Calculated properties

Experimentally, CaBr2 (Pnnm) has a formation enthalpy of -682.8 kJ/mol.
Task: estimate the DFT (PBE) result for rutile-type calcium bromide (P4_2/mnm, no. 136) (non-spin-polarized).
Answer: E_form -2.05 eV per atom